r2SCAN meta-GGA predicts that silicon-doped GaP (F-43m) with a dopant concentration of 3.9×10²⁰ atoms/cm³ (1.56% of the phosphorus replaced) (periodic array of neutral dopants, at the undoped r2SCAN lattice, no spin-orbit coupling) (remark: not checked against measurements) has a Fermi level position below the VBM in a rigid-band model of the undoped host with the same number of holes of 0.137 eV and a Fermi-level density of states N(EF) for the same number of holes in rigid host bands of 4.3e+21 per eV per cm³. LAK on r²SCAN geometries predicts that heavily beryllium-doped germanium (Fd-3m, 3.12% of sites substituted, 1.4×10²¹ cm⁻³) (periodic array of neutral dopants, at the undoped r2SCAN lattice, no spin-orbit coupling, conduction band edge taken at L) (remark: not checked against measurements) has a Fermi level position below the VBM in a rigid-band model of the undoped host with the same number of holes of 0.717 eV and a Fermi-level density of states N(EF) for the same number of holes in rigid host bands of 7e+21 per eV per cm³. r2SCAN meta-GGA predicts that GaP (F-43m) with Mg on 1.56% of the Ga sites (3.9×10²⁰ cm⁻³) (periodic array of neutral dopants, at the undoped r2SCAN lattice, no spin-orbit coupling) (remark: not checked against measurements) has an εv − εF of 0.130 eV and a depth of EF below the CB edge of 1.966 eV. TASK on r²SCAN geometries gives BAs (F-43m) with C on 3.12% of the As sites (1.1×10²¹ cm⁻³) (periodic array of neutral dopants, at the undoped r2SCAN lattice, no spin-orbit coupling) (remark: not checked against measurements) a distance of EF below the VB edge (undoped host, equal number of holes, jellium countercharge) of 0.440 eV. HSE06 on r²SCAN geometries predicts that beryllium-doped AlP (F-43m) with a dopant concentration of 3.8×10²⁰ atoms/cm³ (1.56% of the aluminum replaced) (periodic array of neutral dopants, at the undoped r2SCAN lattice, no spin-orbit coupling) (remark: not checked against measurements) has a Fermi level position below the VBM in a rigid-band model of the undoped host with the same number of holes of 0.083 eV and a Fermi-level density of states N(EF) for the same number of holes in rigid host bands of 6.6e+21 per eV per cm³. r2SCAN meta-GGA predicts that ZnTe (F-43m) with 6.25% of the Zn atoms replaced by Cu (1.1×10²¹ cm⁻³) (periodic array of neutral dopants, at the undoped r2SCAN+rVV10 lattice, no spin-orbit coupling) (remark: not checked against measurements) has a distance of EF below the VB edge (undoped host, equal number of holes, jellium countercharge) of 0.250 eV. LAK on r²SCAN geometries predicts that InAlP2 (P-4m2) with Be on 12.5% of the In sites (1.4×10²¹ cm⁻³) (ordered alloy, periodic array of neutral dopants, at the undoped r2SCAN lattice, no spin-orbit coupling) (remark: not checked against measurements) has a distance of EF below the VB edge (undoped host, equal number of holes, jellium countercharge) of 0.279 eV. HSE06 on r²SCAN geometries predicts that AlSb (F-43m) with 6.25% of the Al atoms replaced by Be (1.1×10²¹ cm⁻³) (periodic array of neutral dopants, at the undoped r2SCAN+rVV10 lattice, no spin-orbit coupling) (remark: not checked against measurements) has a Fermi level position below the VBM in a rigid-band model of the undoped host with the same number of holes of 0.277 eV and a Fermi-level density of states N(EF) for the same number of holes in rigid host bands of 6.1e+21 per eV per cm³. TASK on r²SCAN geometries predicts that crystalline InAlP2 (P-4m2) with 6.8×10²⁰ cm⁻³ of Mg impurities at 6.25% In-site occupancy (ordered alloy, periodic array of neutral dopants, at the undoped r2SCAN lattice, no spin-orbit coupling) (remark: not checked against measurements) has an εv − εF of 0.203 eV and a depth of EF below the CB edge of 2.797 eV. LAK on r²SCAN geometries predicts that heavily beryllium-doped silicon (Fd-3m, 3.12% of sites substituted, 1.5×10²¹ cm⁻³) (periodic array of neutral dopants, at the undoped r2SCAN lattice, no spin-orbit coupling) (remark: not checked against measurements) has a Fermi level position below the VBM in a rigid-band model of the undoped host with the same number of holes of 0.594 eV and a Fermi-level density of states N(EF) for the same number of holes in rigid host bands of 8.9e+21 per eV per cm³. r2SCAN meta-GGA predicts that crystalline GaAlAs2 (P-4m2) with 6.8×10²⁰ cm⁻³ of Mg impurities at 6.25% Ga-site occupancy (ordered alloy, periodic array of neutral dopants, at the undoped r2SCAN lattice, no spin-orbit coupling) (remark: not checked against measurements) has a Fermi level position below the VBM in a rigid-band model of the undoped host with the same number of holes of 0.186 eV and a Fermi-level density of states N(EF) for the same number of holes in rigid host bands of 5.9e+21 per eV per cm³. LAK on r²SCAN geometries predicts that GaAlAs2 (P-4m2) with Zn on 3.12% of the Ga sites (3.4×10²⁰ cm⁻³) (ordered alloy, periodic array of neutral dopants, at the undoped r2SCAN lattice, no spin-orbit coupling) (remark: not checked against measurements) has a distance of EF below the VB edge (undoped host, equal number of holes, jellium countercharge) of 0.120 eV. TASK on r²SCAN geometries predicts that crystalline InAlP2 (P-4m2) with 6.8×10²⁰ cm⁻³ of Zn impurities at 6.25% Al-site occupancy (ordered alloy, periodic array of neutral dopants, at the undoped r2SCAN lattice, no spin-orbit coupling) (remark: not checked against measurements) has a distance of EF below the VB edge (undoped host, equal number of holes, jellium countercharge) of 0.218 eV. TASK on r²SCAN+rVV10 geometries predicts that hexagonal 2H-MoS2 (P63/mmc) with Mo sites 3.12% occupied by V (5.8×10²⁰ dopants/cm³) (bulk layered crystal, periodic array of neutral dopants, at the undoped r2SCAN+rVV10 lattice, no spin-orbit coupling) (remark: not checked against measurements) has a distance of EF below the VB edge (undoped host, equal number of holes, jellium countercharge) of 0.334 eV. r2SCAN meta-GGA predicts that AlP (F-43m) with Be on 3.12% of the Al sites (7.6×10²⁰ cm⁻³) (periodic array of neutral dopants, at the undoped r2SCAN lattice, no spin-orbit coupling) (remark: not checked against measurements) has an εv − εF of 0.126 eV and a depth of EF below the CB edge of 2.043 eV. r2SCAN meta-GGA predicts that bulk Ge (Fd-3m) containing Cd_Ge defects at a site fraction of 0.781% (3.4×10²⁰ cm⁻³) (periodic array of neutral dopants, at the undoped r2SCAN lattice, no spin-orbit coupling, conduction band edge taken at L) (remark: not checked against measurements) has a Fermi level position below the VBM in a rigid-band model of the undoped host with the same number of holes of 0.328 eV and a Fermi-level density of states N(EF) for the same number of holes in rigid host bands of 3.4e+21 per eV per cm³.